Calculated properties

[r²SCAN] interface between largely disordered Ni3Zr and a-HfO2 (remark: a learned potential made the glass; this method failed its lab check): effective work function = 3.959 eV
[r2SCAN+rVV10 with HSE06 band edges] WN(0001)/Al4C3(0001) Schottky contact (remark: this method failed a lab check: a barrier's change between two metals on one substrate): n-type SBH = 0.50 eV, p-type SBH = 1.64 eV
[r2SCAN+rVV10] R-3m Bi(0001) on Fm-3m PbSe(111) (remark: this method failed a lab check: work of separation): work of separation = 0.37 J m⁻²
[r2SCAN+rVV10 with HSE06 band edges] La2O2Se(0001)/SrWO4(101): valence band discontinuity ΔE_v (positive if higher in La2O2Se) = 2.80 eV, conduction band discontinuity ΔE_c (positive if higher in La2O2Se) = 0.12 eV
[a dielectric-dependent hybrid + SOC] β-Ga2O3/β-Al1.25In0.5Ga0.25O3 interface on β-Ga2O3(001): conduction band discontinuity ΔE_c (positive if higher in β-Al1.25In0.5Ga0.25O3) = 0.412 eV, computed energy gap of β-Ga2O3 = 5.041 eV, computed energy gap of β-Al1.25In0.5Ga0.25O3 = 5.597 eV
[r2SCAN+rVV10] Pca21 HfO2(210) on monolayer WSe2 (remark: this method missed its lab check): static dielectric constant κ of the film's parent bulk crystal perpendicular to the interface = 19.4, clamped-ion bulk permittivity of the film material in the film thickness direction = 4.71
[r2SCAN+rVV10] film of HfN(100) on rhombohedral CuAlO2(01-12): shortest interfacial contact distance = 2.10 angstrom, interface dipole Δ = -1.11 eV
[r2SCAN+rVV10 with HSE06 band edges] BaSiF6(11-20)/PbF2(111): valence band discontinuity ΔE_v (positive if higher in BaSiF6) = -2.62 eV
[r2SCAN+rVV10] rutile-structured SnO2(100)–Rh(111) interface (remark: the interface didn't stay intact; this method failed a lab check: a work of adhesion's change between two substrates): work of separation = 1.71 J m⁻², work of adhesion (lesser of the work of separation and twice the metal surface energy) = 1.71 J m⁻², Young contact angle θ_Y = 111 degrees
[r2SCAN+rVV10] rock salt-structured NaF(110)–Co(0001) interface: metal–substrate distance = 2.40 angstrom
[HSE06 + SOC] Si0.4375Ge0.5625/Si0.59375Ge0.40625 interface on Si(001): conduction band discontinuity ΔE_c (positive if higher in Si0.59375Ge0.40625) = -0.061 eV, valence band discontinuity ΔE_v (positive if higher in Si0.4375Ge0.5625) = 0.158 eV, computed energy gap of Si0.4375Ge0.5625 = 0.733 eV, computed energy gap of Si0.59375Ge0.40625 = 0.831 eV
[r²SCAN] interface between Cr3Ru and a-HfO2 (remark: a learned potential made the glass; this method failed a lab check: effective work function on HfO₂): effective work function = 4.028 eV